non-crystalline InGaZnO4, O atom (bonded to 1 In and 3 Zn; to 1 Ga and 2 Zn without the defect; 2.50 Å from the defect) at interstitial H (charge -1; as H on metal; nearest metals Ga at 1.6 Å, Zn at 1.8 Å, Zn at 2.9 Å, Ga at 3.1 Å and Zn at 3.5 Å); HSE06 on r²SCAN geometries (remark: such values missed their lab check; a learned potential made the glass; usually not the lowest form at this charge; includes a lasting rearrangement of the glass; the sign means little, as η is near 1); ¹⁷O NMR quadrupolar coupling parameter C_Q -2.92 MHz